First-principles data

ωB97X predicts that Li4Bi4Se3S (Cm) (remark: doubtful: it includes the strain energy of another functional's geometry) has a mixing energy relative to LiBiS and LiBiSe in the P21/m structure of 1.208 meV atom⁻¹.